Computed values

According to HSE06, interstitial H (charge 0; as H on metal; nearest metals Zn at 1.7 Å, Zn at 2.0 Å, Ga at 2.7 Å, Zn at 2.9 Å and In at 3.2 Å) in InGaZnO4 (amorphous) (remark: not checked against measurements; a learned potential made the glass) has an energy of this form relative to the mean of the charge states either side, positive when it is never stable, counting only the hydride at -1 of 2.07 eV.
According to HSE06, an O vacancy (charge +1; the missing O was bonded to 2 Ga and 2 Zn; nearest metals Ga at 1.8 Å, Zn at 2.0 Å, Zn at 2.2 Å, Ga at 2.3 Å and Ga at 3.2 Å) in gallium zinc oxide (amorphous, 5 Ga per 1 Zn) (remark: not checked against measurements; a learned potential made the glass) has an energy with respect to the mean of the two adjacent charge states (positive means this state is never stable) of 0.96 eV.
According to HSE06, an O vacancy holding one H (charge 0; as H on metal; the missing O was bonded to 3 In; nearest metals In at 2.0 Å, In at 2.1 Å, In at 2.1 Å, Ga at 3.5 Å and In at 3.8 Å) in In-Ga-Zn oxide (amorphous, 3:1:1 metal atomic ratio) (remark: not checked against measurements; a learned potential made the glass; it may ionize in a larger cell) has an energy with respect to the mean of the two adjacent charge states (positive means this state is never stable) of 0.17 eV.
According to HSE06, an O vacancy (charge +1; the missing O was bonded to 3 Ga; nearest metals Ga at 1.2 Å, Ga at 1.8 Å, Ga at 3.3 Å, Ga at 3.6 Å and Ga at 3.6 Å) in indium gallium oxide (amorphous, 1 In per 5 Ga) (remark: not checked against measurements; a learned potential made the glass) has an energy with respect to the mean of the two adjacent charge states (positive means this state is never stable) of 1.03 eV.
According to HSE06, interstitial H (charge 0; as H on metal; nearest metals Zn at 1.7 Å, In at 2.5 Å, In at 2.7 Å, Zn at 2.9 Å and In at 3.1 Å) in In-Ga-Zn oxide (amorphous, 4:1:1 metal atomic ratio) (remark: not checked against measurements; a learned potential made the glass; the structure isn't a minimum in HSE06) has an energy of this form relative to the mean of the charge states either side, positive when it is never stable, counting only the hydride at -1 of 2.28 eV.
According to HSE06, an O vacancy with one H 3.6 Å away (charge 0; as H on metal; the missing O was bonded to 1 In, 1 Ga and 1 Zn; the metals nearest to the vacant site are In at 1.9 Å, In at 2.0 Å, In at 2.1 Å, In at 3.3 Å and In at 3.8 Å) in In-Ga-Zn oxide (amorphous, 2:1:2 metal atomic ratio) (remark: not checked against measurements; a learned potential made the glass) has an energy with respect to the mean of the two adjacent charge states (positive means this state is never stable) of 1.09 eV.
According to HSE06, interstitial H (charge 0; as H on metal; nearest metals Zn at 1.6 Å, Zn at 1.8 Å, In at 2.7 Å, Zn at 2.9 Å and Zn at 2.9 Å) in amorphous In-Zn oxide (In:Zn = 1:5) (remark: not checked against measurements; a learned potential made the glass; the structure isn't a minimum in HSE06) has an energy of this form relative to the mean of the charge states either side, positive when it is never stable, counting only the hydride at -1 of 2.27 eV.
At the HSE06 level, interstitial H (charge 0; as H on metal; nearest metals Zn at 1.7 Å, In at 2.1 Å, Zn at 2.6 Å, In at 2.8 Å and In at 3.0 Å) in amorphous In-Ga-Zn oxide (In:Ga:Zn = 2:1:1) (remark: not checked against measurements; a learned potential made the glass; the structure isn't a minimum in HSE06) shows an energy of this form relative to the mean of the charge states either side, positive when it is never stable, counting only the hydride at -1 of 2.27 eV.
At the HSE06 level, interstitial H (charge 0; as H on metal; nearest metals Zn at 1.7 Å, Zn at 1.8 Å, Zn at 3.1 Å, Zn at 3.3 Å and Ga at 3.3 Å) in gallium zinc oxide (amorphous, 1 Ga per 5 Zn) (remark: not checked against measurements; a learned potential made the glass; the structure isn't a minimum in HSE06) shows an energy of this form relative to the mean of the charge states either side, positive when it is never stable, counting only the hydride at -1 of 2.33 eV.
At the HSE06 level, an O vacancy with one H 3.4 Å away (charge 0; as H on metal; the missing O was bonded to 2 In and 2 Ga; the metals nearest to the vacant site are Ga at 1.9 Å, In at 2.0 Å, Zn at 2.2 Å, Ga at 2.9 Å and Zn at 3.7 Å) in In-Ga-Zn oxide (amorphous, 3:2:1 metal atomic ratio) (remark: not checked against measurements; a learned potential made the glass; a separate and much higher structure than the next lower charge's) shows an energy with respect to the mean of the two adjacent charge states (positive means this state is never stable) of 2.13 eV.